Calculated properties

compound & case & theory & remark & result \\
\hline
α-cristobalite SiO2(101) with 4.9 single silanols per nm² & surface O atom (bonded to Si, and to Hf of the adsorbate; 0.3 Å below the adsorbate-free surface's top heavy atom) beside the adsorbed product of the step O-Hf(C5H5)(NMe2)2* + MeOH → O-Hf(C5H5)(NMe2)(OMe)* + HNMe2 (earlier: HfCp(NMe2)3 binds at O-H and loses NMe2 as HNMe2), coverage 0.61 per nm² & r²SCAN ΔSCF on r²SCAN+rVV10 geometries & its lab check passed, but had no case like this; the product may have lower forms & O 1s XPS binding energy referred to the vacuum level of the surface before adsorption and calibrated to a single measured peak 536.55 eV; O 1s core-level shift with respect to the substrate line -1.42 eV; initial-state component of the O 1s binding energy shift with respect to the substrate line -0.74 eV; core-hole screening contribution to the O 1s BE shift relative to the substrate signal -0.68 eV \\
hydroxylated ($\bar{1}$11) surface of monoclinic HfO$_2$ with 2.3 terminal and 2.3 bridging OH groups per nm² & O atom (bonded to C and Si; accepting an H bond from O) of intact adsorbed Si(nPr)(OMe)3, surface coverage 0.76 nm⁻² & HSE06 ΔSCF on r²SCAN+rVV10 geometries & its lab check passed, but had no case like this & O 1s XPS binding energy referred to the vacuum level of the surface before adsorption and calibrated to a single measured peak 537.20 eV; O 1s core-level shift with respect to the substrate line 2.00 eV \\
bare Ru(0001) & O atom (bonded to N, and to Ru of the surface) of intact adsorbed N2O, coverage 0.99 per nm² & r²SCAN ΔSCF on r²SCAN+rVV10 geometries & at best metastable, as a reacted form is lower & O 1s binding energy (referenced to the Fermi level, calibrated to one measured line) 530.10 eV \\
amorphous Al$_2$O$_3$ with 7.2 OH groups/nm² & O atom (bonded to C) of intact adsorbed RuCpEt(CO)2, surface coverage 0.90 nm⁻² & PBEsol ΔSCF on r²SCAN+rVV10 geometries & its lab check passed, but had no case like this; one small patch, and a learned potential made the glass; the surface is metastable, as it has a lower form & O 1s XPS binding energy referred to the vacuum level of the surface before adsorption and calibrated to a single measured peak 538.72 eV; O 1s core-level shift with respect to the substrate line 2.68 eV \\
amorphous InGaZnO4 with 6.9 OH per nm² & surface O atom (bonded to Zn and Ga, and to Si of the adsorbate; 0.5 Å below the adsorbate-free surface's top heavy atom) beside intact adsorbed Si(OEt)4, coverage 0.86 per nm² & PBEsol ΔSCF on r²SCAN+rVV10 geometries & its lab check passed, but had no case like this; one small patch, and a learned potential made the glass; the surface is metastable, as it has a lower form; partly dissociated, with a bond stretched by over 18%; a bond of the surface opens & O 1s XPS binding energy referred to the vacuum level of the surface before adsorption and calibrated to a single measured peak 535.75 eV; O 1s core-level shift with respect to the substrate line 1.11 eV \\
amorphous ZrO$_2$ film with TiN(001) top and bottom electrodes and 5.2 × 10¹⁴ cm⁻² of extra oxygen & O atom (bonded to 2 Ti at 1.88 to 2.13 Å and 2 Zr at 2.31 to 2.68 Å; 1.8 Å into the amorphous ZrO2 from the electrode's outer plane) in a stack & PBEsol ΔSCF on r²SCAN geometries & atoms' shifts narrowly missed their lab check; one small model of the interface; the oxide's binding energies are probably too high & O 1s binding energy relative to the Fermi level, calibrated to one measured line 529.54 eV \\
bare W(110) & O atom (bonded to C, and to W of the surface; accepting an H bond from O) of intact adsorbed acetylacetone (enol), coverage 0.88 per nm² & r²SCAN ΔSCF on r²SCAN+rVV10 geometries & its lab check passed, but had no case like this & O 1s binding energy (referenced to the Fermi level, calibrated to one measured line) 531.20 eV \\
bare m-ZrO$_2$($\bar{1}$11) surface & surface O atom (bonded to H and 2 Zr; 0.1 Å above the adsorbate-free surface's top heavy atom) beside reacted HCl (split into Cl (on Zr) and H (on O)), surface coverage 0.75 nm⁻² & HSE06 ΔSCF on r²SCAN+rVV10 geometries & its lab check passed, but had no case like this; other products may be lower & O 1s XPS binding energy referred to the vacuum level of the surface before adsorption and calibrated to a single measured peak 536.75 eV; O 1s core-level shift with respect to the substrate line 1.57 eV \\
RuAl(110) (clean surface) & O atom (bonded to C and Si, and to Ru of the surface) of intact adsorbed Si(OEt)4, surface coverage 1.00 nm⁻² & RPBE ΔSCF on r²SCAN+rVV10 geometries & its lab check passed, but had no case like this; at best metastable, as a reacted form is lower & O 1s binding energy (referenced to the Fermi level, calibrated to one measured line) 531.90 eV \\
TiN(001)/monoclinic HfO$_2$(010)/TiN(001) capacitor with excess oxygen (3.7 atoms/nm²) & O atom (bonded to 1 Al at 1.84 Å and 2 Hf at 2.04 to 2.22 Å; bonded to the added Al; 2.0 Å into the monoclinic HfO2(010) from the electrode's outer plane) at Al on Ti's site (in the electrode's outer plane) in a stack & PBEsol ΔSCF on r²SCAN geometries & atoms' shifts narrowly missed their lab check; one small model of the interface; the oxide's binding energies are probably too high & O 1s binding energy relative to the Fermi level, calibrated to one measured line 530.69 eV \\
beta-Si$_3$N$_4$ (0001) (clean surface) & O atom (bonded to O, and to Si of the surface) of intact adsorbed O2, surface coverage 0.67 nm⁻² & PBEsol ΔSCF on r²SCAN+rVV10 geometries & its lab check passed, but had no case like this; the surface is metastable, as it has a lower form; at best metastable, as a reacted form is lower; less sure, as electrons probably drifted into a level that the hole pulls down & O 1s XPS binding energy referred to the vacuum level of the surface before adsorption and calibrated to a single measured peak 537.19 eV \\
TiN(111)/orthorhombic Hf$_{0.5}$Zr$_{0.5}$O$_2$/TiN(111) stack with 5.6 additional O atoms per nm² & O atom (bonded to 3 Ti at 2.08 to 2.16 Å, 1 Al at 2.11 Å and 1 Hf at 2.15 Å; bonded to the added Al; 1.2 Å outside the electrode's outer plane that the polarization points towards) at Al on N's site (in the electrode's outer plane that the polarization points towards) in a stack & r²SCAN ΔSCF & atoms' shifts narrowly missed their lab check; one small model of the interface; the oxide has a head-to-head domain wall; includes a wider rearrangement of the stack; atoms move off their sites; the oxide's binding energies are probably too high & O 1s binding energy relative to the Fermi level, calibrated to one measured line 531.83 eV \\
bare NiAl(110) & O atom (bonded to O, and to Al and Ni of the surface; one of 2 alike) of intact adsorbed O3, coverage 1.08 per nm² & r²SCAN ΔSCF on r²SCAN+rVV10 geometries & its lab check passed, but had no case like this; at best metastable, as a reacted form is lower & O 1s binding energy (referenced to the Fermi level, calibrated to one measured line) 531.45 eV \\
pristine (010) facet of Pnma NiSi (smallest lattice constant b) & O atom (bonded to C, and to Si of the surface) of intact adsorbed CF3COOH, surface coverage 0.89 nm⁻² & r²SCAN ΔSCF on r²SCAN+rVV10 geometries & its lab check passed, but had no case like this; the thin slab distorts; the surface is metastable, as it has a lower form; at best metastable, as a reacted form is lower & O 1s binding energy (referenced to the Fermi level, calibrated to one measured line) 531.90 eV \\
bare (110)-oriented surface of rutile-structured TiO$_2$ & surface O atom (bonded to 3 Ti; 2.5 Å below the surface's top heavy atom; one of 6 alike) & HSE06 ΔSCF on r²SCAN+rVV10 geometries & - & O 1s binding energy (referenced to the vacuum level, calibrated to one measured line) 535.48 eV; O 1s core-level shift with respect to the substrate line -0.66 eV \\
bare TiSi$_2$ (001) substrate (C54 phase) & O atom (bonded to C, and to Si and Ti of the surface) of intact adsorbed HCOOH, surface coverage 0.64 nm⁻² & PBEsol ΔSCF on r²SCAN+rVV10 geometries & its lab check passed, but had no case like this; the thin slab distorts; the surface is metastable, as it has a lower form & O 1s binding energy (referenced to the Fermi level, calibrated to one measured line) 532.26 eV \\
H/Si(110) (1 ML, one H on each top Si) & O atom (in C5H9O2; bonded to H and C; donating an H bond to O) of reacted acetylacetone (enol) (turned into C5H9O2 (with H from the slab, on Si)), surface coverage 0.80 nm⁻² & PBEsol ΔSCF on r²SCAN+rVV10 geometries & other products may be lower & O 1s XPS binding energy referred to the vacuum level of the surface before adsorption and calibrated to a single measured peak 537.74 eV \\
hydroxylated hexagonal La2O3(0001), with 10.0 OH per nm² & surface O atom (bonded to H and 2 La, and to Hf of the adsorbate; level with the adsorbate-free surface's top heavy atom) beside the adsorbed product of the step O-H* + O-Hf(NMe2)3* → (O)2Hf(NMe2)2* + HNMe2 (earlier: Hf(NMe2)4 binds at O-H and loses NMe2 as HNMe2), coverage 0.83 per nm² & PBEsol ΔSCF on r²SCAN+rVV10 geometries & its lab check passed, but had no case like this; one of several forms of this termination; the surface is metastable, as it has a lower form; the product may have lower forms; a little less sure, as it converged slowly & O 1s XPS binding energy referred to the vacuum level of the surface before adsorption and calibrated to a single measured peak 534.86 eV \\
bare Cu(111) & O atom (bonded to H and C) of intact adsorbed EtCOOH, coverage 1.14 per nm² & RPBE ΔSCF on r²SCAN+rVV10 geometries & its lab check passed, but had no case like this & O 1s binding energy (referenced to the Fermi level, calibrated to one measured line) 533.47 eV \\
TiN(100) (clean surface) & O atom (bonded to C, and to Ti of the surface; accepting an H bond from O) of intact adsorbed acetylacetone (enol), surface coverage 0.86 nm⁻² & PBEsol ΔSCF on r²SCAN+rVV10 geometries & its lab check passed, but had no case like this & O 1s binding energy (referenced to the Fermi level, calibrated to one measured line) 531.41 eV \\
OH-terminated 4H-SiC(0001) (one OH per surface Si atom) & O atom (bonded to O of the surface; accepting 2 H bonds from O) of adsorbed atomic O, surface coverage 1.02 nm⁻² & HSE06 ΔSCF on r²SCAN+rVV10 geometries & an idealized termination; at best metastable, as a reacted form is lower; less sure, as electrons probably drifted into a level that the hole pulls down & O 1s XPS binding energy referred to the vacuum level of the surface before adsorption and calibrated to a single measured peak 536.56 eV \\
clean Mo(110) & O atom (bonded to C, and to Mo of the surface) of intact adsorbed W(CO)6, surface coverage 0.89 nm⁻² & RPBE ΔSCF on r²SCAN+rVV10 geometries & its lab check passed, but had no case like this; partly dissociated, with a bond stretched by over 18% & O 1s binding energy (referenced to the Fermi level, calibrated to one measured line) 531.02 eV \\
(001)Ge/GeO$_2$ structure (model no. 2) & mean line of the regular O atoms inside the amorphous GeO2 in a stack & r²SCAN ΔSCF on HSE06 geometries & one small model of the interface & O 1s core-level binding energy referenced to the Ge VBM, calibrated against one measured line 531.46 eV \\
gaseous ozone (O3) & O atom (bonded to O; one of 2 alike), isolated gas-phase molecule & r²SCAN ΔSCF on r²SCAN+rVV10 geometries & - & O 1s binding energy (referenced to the vacuum level, calibrated to one measured line) 541.75 eV; ΔE$_B$(O 1s) relative to O bound to 2 H in H$_2$O(g) 1.85 eV; O 1s initial-state shift vs. O bound to 2 H in H$_2$O(g) 3.17 eV; O 1s final-state shift (screening part only) vs. O bonded to 2 H in H$_2$O(g) -1.32 eV \\